Computed values

α-cristobalite SiO₂(101) surface with 4.9 single silanols/nm², etch step (*O)3Si(CF3) + H2O(g) → (*O)2Si(CF3)(OH) + *OH (H2O breaking the Si-O back bond), simulation box with 1.63 nm² in-plane area
functional: HSE06-D3(BJ)//r2SCAN+rVV10 with a CCSD(T) cluster correction
remark: not checked against measurements
energy change on adsorption of the intact reactant (negative if bound): -0.52 eV
reaction energy ΔEr (product relative to isolated reactants): 0.10 eV

Si(100)-(2×1):H (one H per dimer atom), reaction Si-H* + Si2H6 → Si-SiH3* + SiH4 (ligand exchange on a hydrogen-ended surface), simulation box cross-sectional area: 1.18 nm2
functional: r2SCAN+rVV10
remark: not checked against measurements
energy change on reactant adsorption (adsorbed minus separated): -0.36 eV
E_rxn (non-interacting reactants to non-interacting products): -0.30 eV
reaction energy ΔEr before product desorption, referenced to the separated reactants: -0.46 eV
energy change on desorption of the product molecule (adsorbed → gas): 0.16 eV